DFT results

| formula | system | method | remark | ionization energy [eV] |
|---|---|---|---|---|
| WMoSe4 | 2D sheet | HSE06@PBE | - | 5.37 |
| GeTe | sheet | LDA | - | 4.28 |
| GeSb2STe3 | sheet, +0.8% uniaxial strain along a shortest lattice vector | PBEsol | doubtful | 4.46 |
| Bi2In2As3Br3 | 2D sheet | r2SCAN+rVV10 | doubtful | 5.64 |
| SnGeSb4Te8 | sheet, +0.8% uniaxial strain in its plane, at right angles to a shortest lattice vector | PBE+D3(BJ) | doubtful: the k-points may have missed a band edge, or a crossing of bands | 4.87 |
| GeSc2Se4 | 2D sheet, strained +1.5% along both in-plane axes | HSE06 | doubtful | 5.09 |
| thallium bromide (TlBr) | 2D sheet, strained +1.6% along both in-plane axes | PBE | - | 5.56 |
| HfS2 | sheet | HSE06 | - | 6.99 |